DFT results

ZnF2 (110), top Zn atom (originally bonded to 5 F) carrying 1 N2H4, cell area 1.65 nm²
functional: r²SCAN+rVV10
atoms-in-molecules (AIM) Bader charge of Zn: 1.48 e
net Bader charge of all ligands: 0.24 e
outward atomic displacement of Zn: 0.06 Å
bond length from the Zn atom to its nearest bonded surface atom: 2.01 Å
N_b(Zn–surface), remaining: 5